DFT results

Au₃VY₂ [R3̄m] by GGA-PBEsol => formation energy -0.42 eV/atom
In4P2AsSb [P3m1], -3% biaxial strain in the (0001) plane by r2SCANh+SOC => volume 27.2 Å³/atom
Pd4PtAg4 [I4/mmm], +1% uniaxial strain along [001] by r²SCAN => lowest optical phonon at the zone centre (negative if imaginary) 99.16 cm⁻¹
SnSi₂Ge₃ [I4̄m2], uniaxial [001] strain of +1% by r²SCAN => volume 23.7 Å³/atom
Mg₅Si [P6̄2m] by MS0 => volume 20.8 Å³/atom
KSr2InBr6 [R3] by MACE-MPA-0 (machine-learned potential) => volume 40.2 Å³/atom
Cs₂TeS₂ [Cmc2₁] by N12 (remark: doubtful: it includes the strain energy of another functional's geometry) => formation energy -0.77 eV/atom
Zn₂STe [P3m1], uniaxially strained by +3% along [112̄0], zero transverse strain by HSE => theoretical band gap 1.22 eV; vs observed: unstrained ZnS0.5Te0.5 (alloy): band gap = 2.36 eV
Cu₄Co [C2/m] by r²SCAN => density of states within about 0.4 eV of the Fermi level 0.407 states/eV per atom, spin polarisation near the Fermi level -32.81 %, largest spin moment on one atom 1.948 μB
SnSrF₆ [R3̄] by r²SCAN => volume 20.4 Å³/atom
α-SnS [Pnma] by MACE-MPA-0 (machine-learned potential) => lowest optical phonon at the zone centre (negative if imaginary) 28.26 cm⁻¹
calcium hexafluorotitanate (CaTiF₆) [Fm3̄m], uniaxial [110] strain of +1% by r²SCAN (remark: without LO-TO splitting) => highest zone-center phonon frequency 653 cm-1
Ir4Sb4TeSe3 [R3] by HSE => density 11.02 g/cm³, mean distance to the nearest neighbour 2.582 Å, lattice constant a 8.873 Å, lattice constant c 10.74 Å, mean distance from the Sb site to its 4 nearest neighbours 2.624 Å
NaHgSbSe4 [I-4] by evGW0@r2SCAN => theoretical band gap 2.53 eV
PdNiLa₂ [P4/mmm] by PET-OMat-S (machine-learned potential) => formation energy -0.49 eV/atom
AlYI₄ [C2/m], using the YGaI₄ cell parameters by rVV10 => lowest optical phonon at the zone centre (negative if imaginary) 35.40 cm⁻¹